m-HfO2, pair made of Hf-site Nb and the O vacancy, charge -1, spin 1, on the O site with 4 Hf at a mean 2.20 Å, about C1 symmetry, nucleus: Nb with 6 O at 2.12 to 2.26 Å, part of the defect and with the most spin
functional: DD-PBE0 on HSE06 geometries
remark: transition-metal guests' couplings missed their lab check; much of the isotropic part may be the PAW potential's error; the PAW potential put a test molecule's isotropic part far off; the orbital term is left out, and may be large
⁹³Nb isotropic hyperfine coupling constant: -176 MHz

tetragonal rutile SnO2, pair made of Sn-site Nb and the Sn vacancy, charge -2, spin 1/2, about C1 symmetry, nucleus: Nb with 6 O at 1.80 to 2.17 Å, part of the defect, 5.02 Å from the atom with the most spin
functional: PBEsol on HSE06 geometries
remark: transition-metal guests' couplings missed their lab check
⁹³Nb isotropic hyperfine coupling constant: -0.41 MHz
anisotropic hyperfine constant b of ⁹³Nb (A∥ = a + 2b): 0.13 MHz

monoclinic ZrO2, pair made of Zr-site Nb and the O vacancy, charge -2, spin 1/2, on the O site with 4 Zr at a mean 2.21 Å, about C1 symmetry, nucleus: Nb with 6 O at 2.07 to 2.36 Å, part of the defect and with the most spin
functional: HSE06 hybrid DFT
remark: transition-metal guests' couplings missed their lab check; much of the isotropic part may be the PAW potential's error; the PAW potential put a test molecule's isotropic part far off; the orbital term is left out, and may be large
⁹³Nb isotropic hyperfine coupling constant: -203 MHz